DFT results

We ran harmonic transition-state theory on optB88-vdW//rev-vdW-DF2 on the surface reaction CH3NCH2O(ads) + O(ads) → CH3NCHO(ads) + OH(ads) on Cu(111) (remark: the same calculation in rev-vdW-DF2 missed its lab check on barriers) and found that its log10 of the forward rate constant in site⁻¹ s⁻¹ at 200 °C and unit coverages is 6.6, its log10 of the forward rate constant in site⁻¹ s⁻¹ at 300 °C and unit coverages is 7.8, its log10 of the forward rate constant in site⁻¹ s⁻¹ at 400 °C and unit coverages is 8.7 and its log10 of the reverse rate coefficient in s⁻¹ per surface site at 300 °C, for unit coverages of the reacting species is -5.2.